According to r2SCAN, monoclinic BCBF (BaCa(BO3)F) in Cm, monoclinic has an elastic constant C11 of 124 GPa, an elastic constant C12 of 55.0 GPa, an elastic constant C13 of 49.4 GPa, an elastic constant C22 of 155 GPa, an elastic constant C23 of 45.6 GPa and an elastic constant C33 of 128 GPa.

At the r2SCAN level, KBiP2S6 in P21 shows an elastic constant C46 of 1.6 GPa.

At the r2SCAN level, Mg3Al14O24 in Cm shows an elastic constant C44 of 148 GPa, an elastic constant C55 of 112 GPa, an elastic constant C66 of 79.0 GPa, an elastic constant C15 of -11.8 GPa, an elastic constant C25 of -33.1 GPa and an elastic constant C35 of 51.8 GPa.

According to r2SCAN, HfO2 in Pca21 has an elastic constant C44 of 97.4 GPa, an elastic constant C55 of 94.0 GPa and an elastic constant C66 of 137 GPa.

At the r2SCAN+U and HSE06 level, orthorhombic LiMnO9P3 in P212121, orthorhombic shows an elastic constant C11 of 132 GPa, an elastic constant C12 of 59.6 GPa, an elastic constant C13 of 50.1 GPa, an elastic constant C22 of 141 GPa, an elastic constant C23 of 37.6 GPa and an elastic constant C33 of 141 GPa.

At the r2SCAN level, rhombohedral AlBiO3 in R3m, rhombohedral shows an elastic constant C11 of 306 GPa, an elastic constant C12 of 89.8 GPa, an elastic constant C13 of 31.9 GPa, an elastic constant C33 of 275 GPa, an elastic constant C44 of 40.6 GPa and an elastic constant C14 of -38.7 GPa.

According to r2SCAN, MgAl2O4 in P3m1 has an elastic constant C11 of 378 GPa, an elastic constant C12 of 126 GPa, an elastic constant C13 of 97.3 GPa, an elastic constant C33 of 401 GPa, an elastic constant C44 of 94.1 GPa and an elastic constant C14 of -42.2 GPa.

According to r2SCAN+U and HSE06, orthorhombic FeMg3O8Si2 in Pmc21, orthorhombic has an elastic constant C44 of 75.2 GPa, an elastic constant C55 of 52.5 GPa and an elastic constant C66 of 76.1 GPa.

According to r2SCAN, monoclinic As3GaO9 in Cc, monoclinic has an elastic constant C44 of 34.3 GPa, an elastic constant C55 of 39.6 GPa, an elastic constant C66 of 49.6 GPa, an elastic constant C15 of -14.7 GPa, an elastic constant C25 of -3.9 GPa and an elastic constant C35 of -2.9 GPa.

According to r2SCAN, TaFeRuAl in F-43m has an elastic constant C11 of 445 GPa, an elastic constant C12 of 148 GPa and an elastic constant C44 of 148 GPa.

According to r2SCAN+rVV10 and r2SCAN, Janus SnSeS in P3m1 has an elastic constant C11 of 123 GPa, an elastic constant C12 of 33.4 GPa, an elastic constant C13 of 12.1 GPa, an elastic constant C33 of 28.0 GPa, an elastic constant C44 of 9.1 GPa and an elastic constant C14 of -0.9 GPa.

At the r2SCAN+rVV10 and r2SCAN level, MgAl2Te4 in I-4 shows an elastic constant C11 of 46.1 GPa, an elastic constant C12 of 20.0 GPa, an elastic constant C13 of 27.5 GPa, an elastic constant C33 of 46.6 GPa, an elastic constant C44 of 25.9 GPa and an elastic constant C66 of 21.0 GPa.

According to r2SCAN, cubic RhScTe in F-43m, cubic has an elastic constant C11 of 187 GPa, an elastic constant C12 of 87.7 GPa and an elastic constant C44 of 53.8 GPa.

At the r2SCAN+rVV10 and r2SCAN level, orthorhombic Al4S7Zn in Pmn21, orthorhombic shows an elastic constant C44 of 15.1 GPa, an elastic constant C55 of 22.0 GPa and an elastic constant C66 of 10.9 GPa.

According to r2SCAN, orthorhombic AlMg2N4Ta in Pmn21, orthorhombic has an elastic constant C11 of 286 GPa, an elastic constant C12 of 111 GPa, an elastic constant C13 of 105 GPa, an elastic constant C22 of 266 GPa, an elastic constant C23 of 109 GPa and an elastic constant C33 of 187 GPa.

At the r2SCAN+rVV10 and HSE06 level, (O2)SnF5 in C2 shows an elastic constant C11 of 34.0 GPa, an elastic constant C12 of 5.4 GPa, an elastic constant C13 of 17.0 GPa, an elastic constant C22 of 174 GPa, an elastic constant C23 of 6.5 GPa and an elastic constant C33 of 40.5 GPa.

At the r2SCAN level, stannite copper cadmium germanium sulfide shows an elastic constant C11 of 105 GPa, an elastic constant C12 of 69.2 GPa, an elastic constant C13 of 64.3 GPa, an elastic constant C33 of 95.8 GPa, an elastic constant C44 of 40.4 GPa and an elastic constant C66 of 44.4 GPa.

According to r2SCAN+U and HSE06, rhombohedral Fe3Ni2O24P6Te in R3, rhombohedral has an elastic constant C11 of 223 GPa, an elastic constant C12 of 108 GPa, an elastic constant C13 of 70.1 GPa, an elastic constant C33 of 158 GPa, an elastic constant C44 of 54.2 GPa and an elastic constant C14 of 1.5 GPa.

At the r2SCAN level, ErAl3(BO3)4 in R32 shows an elastic constant C11 of 427 GPa, an elastic constant C12 of 213 GPa, an elastic constant C13 of 99.0 GPa, an elastic constant C33 of 283 GPa, an elastic constant C44 of 76.1 GPa and an elastic constant C14 of 26.1 GPa.

At the r2SCAN+rVV10 and r2SCAN level, monoclinic GaInTe3 in Cc, monoclinic shows an elastic constant C46 of -5.4 GPa.

At the r2SCAN+U and HSE06 level, ScInCrF6 in C2 shows an elastic constant C11 of 47.4 GPa, an elastic constant C12 of 27.8 GPa, an elastic constant C13 of 16.4 GPa, an elastic constant C22 of 53.3 GPa, an elastic constant C23 of 17.3 GPa and an elastic constant C33 of 23.6 GPa.

At the r2SCAN and PBEsol+U level, tetragonal FeGa2Se4 in P-42m, tetragonal shows an elastic constant C11 of 69.6 GPa, an elastic constant C12 of 44.6 GPa, an elastic constant C13 of 32.5 GPa, an elastic constant C33 of 68.8 GPa, an elastic constant C44 of 34.3 GPa and an elastic constant C66 of 44.2 GPa.

At the r2SCAN level, orthorhombic Ca2NNbO3 in Cmc21, orthorhombic shows an elastic constant C11 of 202 GPa, an elastic constant C12 of 121 GPa, an elastic constant C13 of 97.9 GPa, an elastic constant C22 of 166 GPa, an elastic constant C23 of 43.0 GPa and an elastic constant C33 of 177 GPa.

At the r2SCAN level, monoclinic zinc dichromate (ZnCr2O7) in P21, monoclinic shows an elastic constant C46 of -1.2 GPa.

According to r2SCAN+U and HSE06, trigonal LiMo3O8Y in P3m1, trigonal has an elastic constant C11 of 195 GPa, an elastic constant C12 of 101 GPa, an elastic constant C13 of 109 GPa, an elastic constant C33 of 181 GPa, an elastic constant C44 of 57.3 GPa and an elastic constant C14 of -6.0 GPa.

According to r2SCAN, orthorhombic Na2PdSe2 in Cmc21, orthorhombic has an elastic constant C11 of 103 GPa, an elastic constant C12 of 22.8 GPa, an elastic constant C13 of 20.5 GPa, an elastic constant C22 of 49.3 GPa, an elastic constant C23 of 26.6 GPa and an elastic constant C33 of 46.8 GPa.

According to r2SCAN, monoclinic HZO (HfZrO4) in P21, monoclinic has an elastic constant C11 of 403 GPa, an elastic constant C12 of 130 GPa, an elastic constant C13 of 143 GPa, an elastic constant C22 of 396 GPa, an elastic constant C23 of 108 GPa and an elastic constant C33 of 374 GPa.

According to r2SCAN, tetragonal CdMgP4Si2 in I-4, tetragonal has an elastic constant C16 of -0.8 GPa.

At the r2SCAN+rVV10 and r2SCAN level, hexagonal Ba4Br6O in P63mc, hexagonal shows an elastic constant C11 of 52.8 GPa, an elastic constant C12 of 25.3 GPa, an elastic constant C13 of 22.3 GPa, an elastic constant C33 of 39.6 GPa and an elastic constant C44 of 11.9 GPa.

According to r2SCAN, YNbRh2Sb2 in Pmn21 has an elastic constant C44 of 59.3 GPa, an elastic constant C55 of 62.3 GPa and an elastic constant C66 of 58.1 GPa.

According to r2SCAN, wurtzite-stannite Cu2HgGeS4 in Pmn21 has an elastic constant C11 of 117 GPa, an elastic constant C12 of 59.4 GPa, an elastic constant C13 of 49.0 GPa, an elastic constant C22 of 111 GPa, an elastic constant C23 of 46.2 GPa and an elastic constant C33 of 146 GPa.

At the r2SCAN+rVV10 and r2SCAN level, tetragonal Ba5OS4 in I4, tetragonal shows an elastic constant C11 of 94.3 GPa, an elastic constant C12 of 27.8 GPa, an elastic constant C13 of 18.5 GPa, an elastic constant C33 of 92.0 GPa, an elastic constant C44 of 18.6 GPa and an elastic constant C66 of 28.4 GPa.